With rev-vdW-DF2, we obtain for the (110) surface of SrIn2I4 [C2/m] (13.3 Å film) a valence band maximum below the vacuum level of 5.54 eV.
Calculations on a sheet of WMoSSe3 [Pmc21] (1 layer) with HSE12+SOC (remark: doubtful) yield a valence band maximum below the vacuum level of 5.80 eV.
Calculations on the (001) surface of Pb2STe [C2/m] (21.5 Å film) with r²SCAN yield a valence band maximum below the vacuum level of 4.22 eV.
Calculations on the (112̄0) surface plane of mercury zinc selenide Hg₂ZnSe₃ [P3m1] (film 6.3 angstroms in thickness) with PBEsol yield a valence band maximum below the vacuum level of 5.44 eV.
With r²SCAN, we obtain for the (010) surface of Sr2HfBiO6 [P21/c] (11.9 Å film) a valence band maximum below the vacuum level of 5.43 eV.
Calculations on the (112̄0) surface plane of tantalum titanium oxide TaTi₂O₆ [P3̄1m] (film 9.9 angstroms in thickness) with r²SCAN yield a valence band maximum below the vacuum level of 4.34 eV.
With r²SCAN, we obtain for the (112̄0) surface plane of strontium indium tin oxide SrIn₂SnO₆ [R3̄] (film 11.1 angstroms in thickness) a valence band maximum below the vacuum level of 6.74 eV.
With HISS, we obtain for the (112̄0) surface plane of potassium zinc phosphide KZnP [P6₃/mmc] (film 6.1 angstroms in thickness) a valence band maximum below the vacuum level of 4.53 eV.
With LDA, we obtain for an isolated sheet of HgTeCl [P1̄] (layer count 2) a valence band maximum below the vacuum level of 5.60 eV.
With r²SCAN+rVV10, we obtain for the ZrGeO₄(010) surface [P2₁/c] (film 7.0 angstroms in thickness) a valence band maximum below the vacuum level of 7.76 eV.
Calculations on the (11-20) surface of LiLuTe2 [R-3m] (6.3 Å film) with mBEEF yield a valence band maximum below the vacuum level of 4.79 eV.
Calculations on the InGa₄PAs₄(010) surface [Imm2] (film 6.0 angstroms in thickness) with r²SCAN yield a valence band maximum below the vacuum level of 5.14 eV.
Calculations on the (11-20) surface of SrInAlGe2 [P3m1] (4.4 Å film) with HSE12s yield a valence band maximum below the vacuum level of 4.28 eV.
With HSE06, we obtain for an isolated sheet of indium selenide InSe₂ a valence band maximum below the vacuum level of 6.12 eV.
Calculations on the (112̄0) surface plane of europium gold arsenide EuAuAs [P6₃/mmc] (film 4.4 angstroms in thickness) with HISS yield a valence band maximum below the vacuum level of 4.41 eV.
Calculations on the AlGeO₃(112̄0) surface [P3̄1m] (film 9.7 angstroms in thickness) with HSE06 yield a valence band maximum below the vacuum level of 8.58 eV.